DFT results

pristine RuAl(110), S atom (bonded to 2 O, and to 2 Ru of the surface) of intact adsorbed SO2, surface concentration Γ = 1.00 nm⁻² | r2SCAN ΔSCF on r2SCAN+rVV10 geometries (remark: not checked against measurements) | E_B(S 2p3/2) + Φ(adsorbate-free surface) − E_B(S 2p3/2 of S bonded to 2 O in gas-phase SO2) -5.06 eV | initial-state S 2p3/2 binding energy shift (vs. S bound to 2 O in gaseous SO2, work function of the adsorbate-free surface added) -0.66 eV | screening contribution to the S 2p3/2 binding energy shift with respect to S bound to 2 O in gaseous SO2, with the work function of the adsorbate-free surface added -4.40 eV